{"formula": "GdMoO4", "sg": "I41/amd", "case": "(101) surface, ending in Gd over 2 O", "xc": "r2SCAN+U", "site-projected magnetic moment of the outermost Gd atoms [μB]": 6.81, "site-projected magnetic moment of the outermost Mo atoms [μB]": 0.42}
{"formula": "SrFe₃O(PO₄)₃", "sg": "No. 11", "case": "(1 0 1̄) surface, SrO-terminated, with P beneath", "xc": "r2SCAN+U", "site-projected magnetic moment of the outermost Fe atoms [μB]": 3.66}
{"formula": "MnCo₂Ga₃", "sg": "No. 123", "case": "(1 0 0) surface, terminated by a half-occupied layer of MnCo₂, with 3 Ga beneath", "xc": "r2SCAN meta-GGA", "site-projected magnetic moment of the outermost Mn atoms [μB]": 3.87, "site-projected magnetic moment of the outermost Co atoms [μB]": 1.69}
{"formula": "BiMnO(AsO₄)", "sg": "No. 2", "case": "(0 0 1) surface, terminated by a half-occupied layer of O, with Mn beneath", "xc": "r2SCAN+U", "site-projected magnetic moment of the outermost Mn atoms [μB]": 3.97}
{"formula": "Gd₃CoNi", "sg": "No. 12", "case": "(2 0 1̄) surface, Gd-terminated, with Gd and Co beneath", "xc": "r2SCAN meta-GGA", "site-projected magnetic moment of the outermost Gd atoms [μB]": 7.31, "site-projected magnetic moment of the outermost Co atoms [μB]": 1.25}
{"formula": "BaCaCuO₃", "sg": "No. 12", "case": "(1 0 0) surface, BaCaO₂-terminated, with Cu₂O₂ beneath", "xc": "r2SCAN meta-GGA", "site-projected magnetic moment of the outermost Cu atoms [μB]": 0.42}
{"formula": "CrMoO4", "sg": "Cmm2", "case": "(111) surface, ending in half a plane of Cr over O and MoO", "xc": "r2SCAN meta-GGA", "site-projected magnetic moment of the outermost Cr atoms [μB]": 2.21}
{"formula": "UOsB4", "sg": "Cmmm", "case": "(010) surface, ending in U over 2 B", "xc": "r2SCAN meta-GGA", "site-projected magnetic moment of the outermost U atoms [μB]": 1.89}
{"formula": "kagome FeSn", "case": "(101̄0) surface, terminated by a half-occupied layer of FeSn, with Sn beneath", "xc": "r2SCAN meta-GGA", "site-projected magnetic moment of the outermost Fe atoms [μB]": 2.71}
{"formula": "CrP4", "sg": "C2/c", "case": "(110) surface, ending in half a plane of P over P", "xc": "r2SCAN meta-GGA", "site-projected magnetic moment of the outermost Cr atoms [μB]": 2.44}
{"formula": "Fe₄AgAl₅", "sg": "No. 123", "case": "(1 0 1) surface, Fe-terminated, with Al beneath", "xc": "r2SCAN meta-GGA", "site-projected magnetic moment of the outermost Fe atoms [μB]": 2.86}
{"formula": "Ba₂VO₄", "sg": "No. 139", "case": "(1 0 0) surface, Ba₂VO₄-terminated, with Ba₂VO₄ beneath", "xc": "r2SCAN+U", "site-projected magnetic moment of the outermost V atoms [μB]": 0.74}
{"formula": "Fe₂Pt₃", "sg": "No. 43", "case": "(0 1 0) surface, Pt-terminated, with Fe beneath", "xc": "r2SCAN meta-GGA", "site-projected magnetic moment of the outermost Pt atoms [μB]": 0.37, "site-projected magnetic moment of the outermost Fe atoms [μB]": 3.44}
{"formula": "MnBe2", "sg": "P63/mmc", "case": "(10-10) surface, ending in half a plane of Be over 2 Be and Mn2Be", "xc": "r2SCAN meta-GGA", "site-projected magnetic moment of the outermost Mn atoms [μB]": 3.46}
{"formula": "U₂Pt₂In", "sg": "No. 127", "case": "(1 1 0) surface, terminated by a half-occupied layer of In, with U beneath", "xc": "r2SCAN meta-GGA", "site-projected magnetic moment of the outermost U atoms [μB]": 2.57}
{"formula": "VCr₂Ga", "sg": "No. 40", "case": "(1 0 0) surface, terminated by a half-occupied layer of Cr, with VCrGa, pattern: 1 of 2 that end so beneath", "xc": "r2SCAN meta-GGA", "site-projected magnetic moment of the outermost Cr atoms [μB]": 3.46, "site-projected magnetic moment of the outermost V atoms [μB]": 1.94}
{"formula": "MnOF₂", "sg": "No. 14", "case": "(1 1 1̄) surface, F-terminated, with F and MnF beneath", "xc": "r2SCAN meta-GGA", "site-projected magnetic moment of the outermost Mn atoms [μB]": 3.76, "site-projected magnetic moment of the outermost O atoms [μB]": 0.35}
{"formula": "NpAsSe", "sg": "No. 11", "case": "(0 0 1) surface, Se-terminated, with Np beneath", "xc": "r2SCAN meta-GGA", "site-projected magnetic moment of the outermost Np atoms [μB]": 3.71}
{"formula": "Ca₂ScMoO₆", "sg": "No. 14", "case": "(1 0 1̄) surface, O-terminated, with O and O beneath", "xc": "r2SCAN+U", "site-projected magnetic moment of the outermost Mo atoms [μB]": 0.46}
{"formula": "Mn₃Ge₅", "sg": "No. 118", "case": "(0 0 1) surface, terminated by a half-occupied layer of MnGe₂, with Mn beneath", "xc": "r2SCAN meta-GGA", "site-projected magnetic moment of the outermost Mn atoms [μB]": 3.90}
{"formula": "Sc₂Sb", "sg": "No. 129", "case": "(1 0 0) surface, Sc₂Sb-terminated, with Sc₂Sb beneath", "xc": "r2SCAN meta-GGA", "site-projected magnetic moment of the outermost Sc atoms [μB]": 0.30}
{"formula": "NiRh2S4", "sg": "Fd-3m", "case": "(111) surface, ending in half a plane of Rh over Ni", "xc": "r2SCAN meta-GGA", "site-projected magnetic moment of the outermost Ni atoms [μB]": 0.42}
{"formula": "Ba₂CuO₃", "sg": "No. 71", "case": "(0 0 1) surface, BaO-terminated, with CuO beneath", "xc": "r2SCAN meta-GGA", "site-projected magnetic moment of the outermost Cu atoms [μB]": 0.41}
{"formula": "NaCl-type MnN", "case": "(1 0 0) surface, MnN-terminated, with MnN beneath", "xc": "r2SCAN meta-GGA", "site-projected magnetic moment of the outermost Mn atoms [μB]": 3.49}
{"formula": "FeGe2", "sg": "Fm-3m", "case": "(110) surface, ending in half a plane of FeGe2 over FeGe2", "xc": "r2SCAN meta-GGA", "site-projected magnetic moment of the outermost Fe atoms [μB]": 2.53}
{"formula": "wolframite-type NiMoO₄", "case": "(0 1 0) surface, terminated by 2 O, with Ni beneath", "xc": "r2SCAN+U", "site-projected magnetic moment of the outermost Ni atoms [μB]": 1.63}
{"formula": "VNiGe", "sg": "No. 62", "case": "(0 0 1) surface, V-terminated, with Ge beneath", "xc": "r2SCAN meta-GGA", "site-projected magnetic moment of the outermost V atoms [μB]": 2.17}
{"formula": "HfVO₄", "sg": "No. 109", "case": "(1 1 0) surface, O-terminated, with O and HfV beneath", "xc": "r2SCAN+U", "site-projected magnetic moment of the outermost V atoms [μB]": 0.71}
{"formula": "Ba₂Cu(OH)₆", "sg": "No. 14", "case": "(0 1 0) surface, H-terminated, with a half-occupied layer of O₄H₂ and BaH beneath", "xc": "r2SCAN meta-GGA", "site-projected magnetic moment of the outermost Cu atoms [μB]": 0.67}
{"formula": "Ba2EuTaO6", "sg": "R-3", "case": "(11-20) surface, ending in half a plane of O over O", "xc": "r2SCAN meta-GGA", "site-projected magnetic moment of the outermost Eu atoms [μB]": 5.89}
{"formula": "NbVF₆", "sg": "No. 2", "case": "(1 1 0) surface, F-terminated, with F and F beneath", "xc": "r2SCAN+U", "site-projected magnetic moment of the outermost V atoms [μB]": 2.22, "site-projected magnetic moment of the outermost Nb atoms [μB]": 0.46}
{"formula": "CoAs₂O₆", "sg": "No. 162", "case": "(101̄1) surface, terminated by a half-occupied layer of Co, with O beneath", "xc": "r2SCAN+U", "site-projected magnetic moment of the outermost Co atoms [μB]": 2.49}